First-principles data

r²SCAN run on ZrCuSiP in P4/nmm, (001) surface, ending in 2 Cu over P finished: electron work function = 4.9 eV
r²SCAN run on Sc4O5 in I4/m, (101) slab, top layer O, then Sc, O and Sc finished: electron work function = 2.9 eV
HSE06 run on 2H-MoS2 in P63/mmc, C on S's site next to Cl on S's site finished: binding energy Eb for Fermi level at the valence band maximum (> 0 is attractive) = 0.10 eV, binding energy Eb for Fermi level in the middle of the gap (> 0 is attractive) = 0.66 eV, binding energy Eb for Fermi level at the conduction band minimum (> 0 is attractive) = 0.80 eV, binding energy Eb for neutral defects (> 0 is attractive) = 0.92 eV
r²SCAN run on SrAl2SiO3N2 in P212121, (001) slab, top layer O, then SrAlO finished: occupied surface-state energy referenced to the valence band top = 0.57 eV, E_CBM − ESS (lowest unoccupied surface state) = 0.76 eV, mean in-plane tensile surface stress = 0.3 N/m
r2SCAN with HSE06 band edges run on O3-NaRhO2 in R-3m, H interstitial defect finished: N_unpaired (q = +1) = 0.00, N_unpaired (q = 0) = 1, N_unpaired (q = -1) = 0.00
HSE06 run on ErSF in P4/nmm, (001) slab, top layer S, then Er, from the bulk band edges (remark: 4f levels left out) finished: EA = 5.0 eV
r2SCAN with HSE06 band edges run on AgCuHgSiSe4 in I-4, Li incorporated on the Hg sublattice finished: (0/-1) thermodynamic transition level above the valence band edge = 0.04 eV, (0/-1) thermodynamic transition level below the conduction band edge = 0.81 eV
HSE06 run on bismuth oxytelluride in I4/mmm, (101) slab, top layer Bi, then O, from the bulk band edges finished: ionisation energy = 3.9 eV
r2SCAN on a learned potential's paths run on ferroelectric LiNbO3 in R3c, Li migration by the vacancy mechanism, charge: 1, path: the easiest finished: migration energy = 1.29 eV
r²SCAN run on ScRh2Al in Fm-3m, (111) slab, top layer a half layer of Sc, then Rh finished: specific surface energy = 2.3 J m-2
r2SCAN with HSE06 band edges run on monoclinic lanthanum vanadate, H interstitial defect finished: ZPL for capture of a valence-band hole (initial charge state 0) = 3.81 eV, relaxation energy for hole capture in charge state 0 = 1.13 eV, average phonon energy for hole capture in charge state 0 = 76 meV, Huang–Rhys factor (lower bound) for hole capture in the 0 charge state = 14.9, classical barrier for nonradiative hole capture in charge state 0 = 1.59 eV, luminescence band maximum for radiative capture of a hole by the defect with charge 0 = 2.68 eV
r²SCAN run on Co21Ga1.5Ti0.5B6 in Fm-3m, disordered solid solution finished: site-averaged size of the atomic-sphere spin moment on cobalt = 1.36 μB, site-averaged size of the atomic-sphere spin moment on titanium = 0.38 μB, site-averaged size of the atomic-sphere spin moment on boron = 0.09 μB